1. Cr2O4Si [Fddd, orthorhombic]: r2SCAN+U Js 0.00 T, min(E_non-FM) − EFM -144.3 meV per magnetic atom
2. TiSnO3 [Pnma]: GGA-PBE enthalpy of formation -2.23 eV/atom
3. CuMnSn [P63mc, hexagonal]: r²SCAN net magnetization 1.35 μ_B/atom
4. Br3Ho2N [C2/m, monoclinic]: optB86b-vdW average volume per atom 25.0 Å³ per atom
5. CuSn3Y4 [I-42m, tetragonal]: r²SCAN average volume per atom 25.7 Å³ per atom
6. FeHO4V [Cc, monoclinic]: r2SCAN+U average volume per atom 9.1 Å³ per atom
7. Ca(OH)Cl·5H2O [C2, monoclinic]: r2SCAN+D3 ρ_calc 2.00 g/cm3
8. CrSi2-type WAl2 [P6222]: r²SCAN ρ_calc 8.66 g/cm3, energy above the lowest-energy combination of other phases 162 meV atom⁻¹, cohesive energy per atom 5.07 eV/atom, density of states at the Fermi level 0.73 per eV per atom
9. PbHgF8 [P4/mbm]: r²SCAN net magnetization 0.00 μ_B/atom
10. antifluorite Br6K2Re: r²SCAN net magnetization 0.00 μ_B/atom
11. AgCu3S4Ti [P-43m, cubic]: GGA-PBE net magnetization 0.00 μ_B/atom
12. Dy6Nb5S16 [Cm, monoclinic]: r²SCAN (remark: 4f moments left out) net magnetization 0.00 μ_B/atom